Calculations on the Mo_i defect in m-HfO2 (total magnetic moment 1 μB for q = +5 and 2 μB for q = +4) with DD-r²SCAN (remark: the spin is unsure; an unsure charge correction; the host also self-traps holes; such barriers missed their lab check, and real ones can be far lower) yield a classical hole trapping barrier from configuration-coordinate potential energy curves, defect charge +4 before capture of 0.11 eV and an activation barrier for capture of a hole at charge +4, Marcus model of 0.09 eV. Calculations on the gas-phase reaction Al(N(CH3)2)2(iPr-amd) → Al(CH3CH(CH3)NC(CH2)NCH(CH3)CH3)(N(CH3)2) + HN(CH3)2 (iPr-amd: N,N'-diisopropylacetamidinate) with PBE0-D3(BJ) yield an absolute value of the TS imaginary frequency of 1428 1/cm, a r(C···H) of the scissile bond in the transition structure of 1.468 Å, a r(Al···N) of the scissile bond in the transition structure of 1.932 Å and a N-H bond length in the transition state (forming bond) of 1.385 Å. Calculations on amorphous In2O3 with an O vacancy (sample average, E_F set to the CBM, μ = ½E(O2)) with HISS (remark: a learned potential made the glass; not checked against measurements) yield a defect formation energy at the lowest-energy site, q = +2 of 1.97 eV and a defect formation energy at the lowest-energy site, q = 0 of 2.72 eV. Calculations on an In atom (bonded to 5 O; 3.92 Å from the defect) at an O vacancy holding one H (charge +1; as H on metal; the missing O was bonded to 1 Ga and 3 Zn; nearest metals Ga at 1.9 Å, Zn at 2.1 Å, Zn at 2.7 Å, Zn at 3.3 Å and Zn at 3.4 Å) in InGaZnO4 (amorphous, low density, 5.53 g/cm³) with r2SCAN (remark: not checked against measurements; a learned potential made the glass; without the cell's charged background, about 0.2 eV higher per unit of positive charge; with the core hole its sign may differ) yield an initial-state In 1s binding energy relative to the average for indium in the defect-free film of 0.02 eV and an initial-state In 1s core-level shift (CLS) from the same atom's binding energy in the pristine structure of 0.00 eV. Calculations on pyridine adsorbed on Si(100)-(2×1), with one Cl on each dimer atom (coverage 0.85 per nm², intact) with r²SCAN+rVV10 yield a Bader charge on the adsorbate (net, positive for electron loss) of 0.02 e and a shift in the local vacuum level above the surface upon adsorption of -0.21 eV. Calculations on Mo(CH2CHCH2)4(g) + 12 HCOOH(g) → Mo(s) + 24 CO(g) + 22 H2(g) with r²SCAN+rVV10//rev-vdW-DF2 (remark: this method missed its lab check, putting depositions too far uphill) yield an E_elec(products) − E_elec(reactants) of 31.81 eV, a reaction free energy at 200 °C with each gas at 1 bar of 4.35 eV, a reaction free energy at 300 °C with each gas at 1 bar of -0.22 eV and a reaction free energy at 400 °C with each gas at 1 bar of -4.81 eV. With BEEF-vdW on rev-vdW-DF2 geometries, we obtain for an ordered monolayer of the aminosilane C15H35NSi (O-H* + R-SiMe2(NMe2) → O-SiMe2R* + HNMe2, R = undecyl) on α-quartz SiO2(0001) with 9.7 geminal silanols per nm² (1.95 molecules per nm², 2 per cell) (remark: this kind of calculation missed its lab check; such changes were mostly too negative) a coating-induced vacuum level shift without band bending of -0.88 eV. With RPBE//rev-vdW-DF2, we obtain for the reaction Ru(acac)(CO)* → Ru(acac)* + CO* on Ru(10-11) (acac: acetylacetonate) an intrinsic activation energy of the surface step, from the adsorbed reactant of 0.43 eV. Calculations on gaseous SiH2Cl (name: chlorosilyl radical) with CCSD(T)//ωB97X-D3(BJ) yield an adiabatic ionization energy (AIE) of 7.85 eV and an EA_ad of 1.85 eV. Calculations on the Ce_Zr defect in ferroelectric orthorhombic ZrO2 (dopant-favourable growth limit, (Δμ_Ce, Δμ_Zr) = (-4.6, -4.62) eV with respect to the elements) with r²SCAN with HSE06 band edges (remark: not checked against measurements) yield an energy of formation for net charge +2 with the electron chemical potential at the VBM of -0.52 eV, an energy of formation for net charge 0 with the electron chemical potential at the VBM of 0.65 eV, an energy of formation for net charge -1 with the electron chemical potential at the VBM of 4.34 eV and a defect formation energy at mid-gap of 0.65 eV. With HSE06 on r²SCAN geometries, we obtain for a Ga atom (neighbours O at 1.87, 1.87, 1.88 and 1.91 Å; nearest metal Ga at 2.91 Å; 5.19 Å from the defect) at interstitial H (charge 0; as a hydroxyl; nearest metals Ga at 2.2 Å, Ga at 2.6 Å, Ga at 2.7 Å, Ga at 2.7 Å and Ga at 2.7 Å) in amorphous Ga2O3 (remark: a learned potential made the glass; this form is never the stable one in HSE06) a spin-up minus spin-down s-electron count in the atomic PAW sphere of 0.002 electrons, a p-orbital spin population in the atom's PAW sphere of 0.001 electrons and a l = 2 spin population in the atom's PAW augmentation sphere of 0.001 electrons. With HISS, we obtain for V_O+NH near the interface of amorphous HfO2 on amorphous InGaZn4O7 (0.2 Å into the a-HfO2 from interface 1) (remark: one site in one model; not checked against measurements) an E_B vs. free NH radical, positive if bound, constant charge 0 of 6.53 eV.